First-principles data

compound; symmetry; system; method; remark; result
pre-reaction complex of the gas-phase protolysis Al(CH3)2Cl + HCOOH → Al(HCOO)(CH3)Cl + CH4; -; multiplicity: singlet; ωB97X-D3(BJ); -; "H-C bond distance (bond that forms during the reaction) 4.14 Å; Mayer bond index of the H-C bond that the reaction creates 0.00"
gaseous CH3N(CH3)SiH2SiCl3; -; -; ωB97X-D3(BJ); -; electric dipole moment 2.52 D
gas-phase dissociative electron attachment e⁻ + YH(OEt)2 → YH(OEt) + OEt⁻; -; -; B2GP-PLYP-D3(BJ)//ωB97X-D3(BJ); not checked against measurements; thermochemical threshold at 0 K 3.33 eV
alpha-tellurium dioxide; -; Mg substituting for Te; DD-RSH-CAM; the host's gap may be too wide; "(2-/0) charge transition level above the VBM 1.56 eV; (2-/0) charge transition level below the CBM 3.37 eV"
aqueous cleavage of the Si-H bond of Si-H on the dimer of a nine-atom cage cut from Si(100) and capped with H (a cluster model of silicon) by water; -; pure water, 3 explicit water molecules added, via the associative pathway; PBE0-D3(BJ)/SMD//B3LYP-D4; "this method missed its lab check; the change with temperature is unreliable"; "log10(k_Eyring/s⁻¹) per bond at 80 °C in pure water -6.9; log10(k_Eyring/s⁻¹) per bond at 160 °C in pure water -4.9"
wurtzite aluminum nitride; -; B substituting for N, q = +4, B relaxed off-site to a vacancy–interstitial-like geometry, no electron–phonon scattering, isotropic average; HSE06 (partly with r2SCAN force constants) + T-matrix and Boltzmann transport; "the same calculation in r2SCAN missed its lab check on dopants that give free carriers; the defect's scattering is probably a little low"; "phonon thermal conductivity at 300 K and a defect density of 1 × 10¹⁷ cm⁻³ 339 W m-1 K-1; phonon thermal conductivity at 300 K and a defect density of 1 × 10¹⁸ cm⁻³ 328 W m-1 K-1; lattice thermal conductivity κ_l (300 K, 1e19 defects/cm³) 257 W m-1 K-1; κ_latt(300 K) at a defect concentration of 1×10²⁰ cm⁻³ 120 W m-1 K-1; k_L (300 K, defect conc. 1e21 cm⁻³) 42.6 W m-1 K-1"
clean Cu(111) surface; -; Al atom (bonded to 3 Br, and to 3 Cu of the surface) of intact adsorbed AlBr3, surface concentration Γ = 1.14 nm⁻²; PBEsol ΔSCF on r2SCAN+rVV10 geometries; "its lab check passed, but had no case like this; its calibration, in a metal, may not carry over"; Al 2p3/2 core-level binding energy relative to E_F (calibrated against one experimental peak) 73.85 eV
gaseous tris(acetylacetonato)indium (In(acac)3); -; In atom (bonded to 6 O), molecule in isolation; RPBE ΔSCF on r2SCAN+rVV10 geometries; its lab check passed, but lacked some of these elements; ΔBE(In 3d5/2) vs. In bonded to 3 C in InMe3(g) -0.75 eV
gas-phase abstraction Ir(acac)(CO)2 + H → Ir(CH3C(O)CHC(CH2)O)(CO)2 + H2; -; acac: acetylacetonate; PW6B95-D3(BJ)//ωB97X-D3(BJ); the same calculation in ωB97M-V missed its lab check on activation energies; H(TS) − H(separated reactants) at 298 K on the doublet (S = 1/2) surface 19.1 kJ mol⁻¹
4H-SiC; P63mc; B on Si's site next to interstitial O, in its lowest form at each charge; r2SCAN; not checked against measurements; "lowest principal value of the defect elastic dipole, q = -1, Fermi energy at the valence-band maximum (expansion positive) -4.2 eV; P_2 (principal elastic dipole components ordered P_1 ≤ P_2 ≤ P_3, positive = expansive), q = -1, E_F = E_VBM -3.4 eV; largest eigenvalue of the defect force-dipole tensor at charge -1, with the Fermi level at the valence band edge (positive when the defect expands the lattice) 21.6 eV"
β-phase Si3N4(0001) with surface group densities of 6.0 nm⁻² (NH2) and 6.0 nm⁻² (NH); -; "reaction N-SiHCl2* + NH3 → N-SiHCl(NH2)* + HCl (co-reactant's ligand exchange; following N-H* + SiHCl3 → N-SiHCl2* + HCl; the grafted Si is bonded to one NH of the surface), 1.50 nm² supercell"; r2SCAN+rVV10; -; Si-N bond length of the newly formed bond in the product 1.70 Å
cobalt disilicide; Fm-3m; fluorite structure, uniaxial compression along [100], other stress components relaxed; r2SCAN; past the first instability in r2SCAN; "compressive load per unit instantaneous area at 26% axial shortening 155.7 GPa; compressive load per unit instantaneous area at 28% axial shortening 181.5 GPa; compressive load per unit instantaneous area at 30% axial shortening 210.8 GPa"
gaseous Ru(C4H6); -; name: (butadiene)ruthenium; ωB97M-V without VV10//ωB97X-D3(BJ); not checked against measurements; mean electronic polarisability at zero frequency 11.9 Å^3
W-segregated Ru(0001)/TiN(001) coincidence interface; -; one solute atom per 1.01 nm², with TiN strained 3.1% and -0.2% to fit a 16:11 surface-cell match at 4.3° rotation; r2SCAN; "this method missed its lab check; an idealized interface, with no sites tried inside the TiN"; "Δ(2γ_int) per solute atom in the Rice-Wang model, solute on the TiN fracture surface (negative = embrittling) 5.64 eV; solute-induced change in the work of separation per unit area, with the solute left on the TiN fracture surface 0.89 J m⁻²"
monoclinic P21/c ZrO2 doped with 3.12% Sn on the cation sites; -; relaxed lattice parameters and positions (zero stress), one Zr31SnO64 SQS, no configurational averaging; r2SCAN; not checked against measurements; average ion-clamped dielectric constant ε_∞ 4.84
Sb in place of one Co atom 0.1 Å below the Co/Si-terminated CoSi(100) surface; -; Sb relaxes off the site; r2SCAN+rVV10 on rescaled rev-vdW-DF2 geometries; "the same calculation in rev-vdW-DF2 missed its lab check on pure metals; the slab may have a lower magnetic state; metastable, as the impurity lies lower away from the site; reference state: metastable, as a structure with a displaced host atom lies over 1 eV lower"; E_segr from a like site at 4.3 Å depth to this site (negative if exothermic) -5.68 eV
gaseous CHBr; -; name: bromomethylene; CCSD(T)//ωB97X-D3(BJ); "a ground state's spin is unsure; spin-contaminated"; "first vertical ionization energy 9.45 eV; adiabatic ionisation energy 8.94 eV"
polar o-HfO2 with 6.25% of the cations replaced by Pb and 3.12% of the O sites left vacant as compensation; -; relaxed lattice parameters and positions (zero stress), one Hf30Pb2O62 SQS, no configurational averaging; HSE06; not checked against measurements; average ion-clamped dielectric constant ε_∞ 4.53
*BH3 → *BH2 + *H on (CH3)3CN*-precovered Mo(110), 2.9 (CH3)3CN* nm⁻²; -; supercell area of 1.75 nm²; harmonic transition-state theory on rev-vdW-DF2; "this method missed its lab check on clean surfaces' barriers; the barrier may be too high, as the path starts above the reactants' lowest state"; "log10 of the forward rate constant in s⁻¹ at 200 °C 9.8; log10 of the forward rate constant in s⁻¹ at 300 °C 10.5; log10 of the forward rate constant in s⁻¹ at 400 °C 11.0; lg(k_rev/s⁻¹) at 300 °C, site-normalised, unit coverages 7.0"
gas-phase dissociative electron attachment e⁻ + AsH2(OSiMe3) → AsH(OSiMe3)⁻ + H; -; -; r2SCAN-D4//ωB97X-D3(BJ); not checked against measurements; thermochemical threshold at 0 K 1.77 eV
Ru(0001) slab, initially bare, with Br surface coverage of 1.3 atoms per square nanometre; -; 0.76 nm² supercell; rev-vdW-DF2//r2SCAN+rVV10; r2SCAN+rVV10 missed its lab check on level shifts; "WF 5.03 eV; ΔΦ relative to the unmodified surface -0.20 eV"
a shorted capacitor of tetragonal (P4mm) PbTiO3 (001) between SrO-ended SrRuO3(001) electrodes; -; 17 cation planes thick, ending in TiO2, cubic perovskite SrRuO3 strained to fit the film, abrupt single-domain model, with Hf in place of all the outermost cations at its top interface, polarized toward the top interface, at the interface that the polarization points toward; r2SCAN+rVV10; not checked against measurements; "vertical distance between the outermost film cations and the electrode's surface plane 2.19 Å; buckling of the first electrode layer 0.40 Å; net Bader charge on the half of the electrode adjacent to the interface -1.26 e/nm²; average net Bader charge of the outermost O in the film -1.34 e; Δz_max of the film's O beyond its outermost cations -0.38 Å"
pristine RuAl(110); -; "C atom (in C11H22HfN3; bonded to H and 2 C) of reacted HfCp(NMe2)3 (split into C11H22HfN3 (on Al and Ru) and H (on Ru)), surface concentration Γ = 1.00 nm⁻²"; RPBE ΔSCF on r2SCAN+rVV10 geometries; "not checked against measurements; other products may be lower"; core-level C 1s binding-energy shift (relative to C bonded to H, 2 C and Hf in gaseous HfCp(NMe2)3, after adding the adsorbate-free surface's work function) -1.46 eV
3C-SiC (F-43m) with P on 3.7% of the Si sites (1.8×10²¹ cm⁻³); -; periodic array of neutral dopants, at the undoped r2SCAN lattice, no spin-orbit coupling; HSE06 on r2SCAN geometries; not checked against measurements; "doped-to-undoped band velocity ratio at the Fermi surface, corrected for supercell band folding 1.01; Bloch spectral weight of the unfolded band at the Fermi level E_F 99 %; P-projected weight of the band at E_F 5.6 %; projected weight of the undoped band on the atom to be replaced, at the Fermi surface 2.5 %"